DFT results

In7PAs6 in R3m, No. 160, +2% uniaxial strain along [11-20]
functional: HISS
volume per atom: 27.7 Å³/atom

La2AgAl7 in P4mm, No. 99
functional: PET-OMAD-S (machine-learned potential)
volume per atom: 20.5 Å³/atom

Hf2PtH2 in I4/mmm
functional: OFR2
E_f: -0.73 eV/atom

SnGe3Se2Te2 in Cm, No. 8
functional: HISS
remark: doubtful: it relaxed to a cell whose proportions differ from the given one's by over 8%
calculated E_g (direct): 1.014 eV
harmonic mean of the directional hole effective masses: 0.303 m₀

NbMo4 in R-3m, No. 166, on the lattice of VMo4
functional: r2SCAN
remark: without LO-TO splitting
top zone-centre optical mode: 276 cm⁻¹

TaNi6Sn in P4/mmm, No. 123, -2% biaxial strain in the (110) plane
functional: PET-OMat-S (machine-learned potential)
volume per atom: 12.4 Å³/atom

CsZnTlCl4 in I4mm
functional: HSE06
volume per atom: 30.9 Å³/atom

ordered Ta0.5Nb1.5Se in P4mm, No. 99
functional: r2SCAN+D3(BJ)
electronic density of states near the Fermi level (within about 0.4 eV): 0.534 states/eV per atom
highest Γ-point phonon frequency of the simulation cell: 253.9 cm⁻¹
ΔE_mix vs. P4/nmm Ta2Se and P4/nmm Nb2Se: -20.74 meV atom⁻¹

TaVW2 in Imm2, No. 44
functional: MS2
volume per atom: 15.4 Å³/atom

NbNi5 in P-62m, No. 189
functional: HSE06
calculated bandgap energy: 0.00 eV

Ta2V2AlSn in C2/m
functional: HSE06
volume per atom: 16.2 Å³/atom

Li2CaThTe4 in P2/m, No. 10
functional: r2SCAN
static dielectric constant κ: 20.6

Si2STeSe2 in Cm
functional: PET-MAD-S 1.6+D3(BJ) (machine-learned potential)
remark: without LO-TO splitting
top zone-centre optical mode: 542 cm⁻¹

V2Mn3Al in Cmmm, No. 65, +1.6% uniaxial strain along [100]
functional: r2SCAN
remark: doubtful
lowest q = 0 optical phonon frequency ν_opt (minus sign if imaginary): 121.2 cm⁻¹

Co4P4SeS3 in R3, No. 146
functional: r2SCAN
volume per atom: 13.5 Å³/atom

Rb2PdH2 in I4/mmm, No. 139
functional: r2SCAN+D3(BJ)
static dielectric constant κ: 8.3

InGaTe2 in R3m
functional: RS-DDH+SOC
calculated E_g (direct): 0.926 eV

CuZn2Ge in P63/mmc
functional: OFR2
calculated bandgap energy: 0.00 eV

ZrPd3Au2 in Cmmm, No. 65, -2% biaxial strain in the (001) plane
functional: LAK
electronic density of states near the Fermi level (within about 0.2 eV): 0.341 states/eV per atom

Mg6GeO8 in Fm-3m, No. 225, at 3 GPa
functional: HSE06
calculated bandgap energy: 6.35 eV

Zr2O in P-3m1
functional: PBEsol
electronic density of states near the Fermi level (within about 0.2 eV): 0.332 states/eV per atom
average electron speed at the Fermi level: 4.789 10⁵ m/s
ħω_p (directional average): 3.868 eV
intraband plasma energy for polarisation parallel to the basal plane: 3.216 eV
ω_p ∥ c: 4.920 eV
ρ × λ (directional average): 17.91 10⁻¹⁶ Ω m²

Sc2InGaO6 in P-3m1, No. 164, -2% uniaxial strain along [0001]
functional: SG4
volume per atom: 12.0 Å³/atom

ZrSe5 in Cmcm, No. 63, -1.6% uniaxial strain along [001]
functional: rVV10
volume per atom: 26.9 Å³/atom

Pd2InTi in P4/mmm
functional: LDA
volume per atom: 15.9 Å³/atom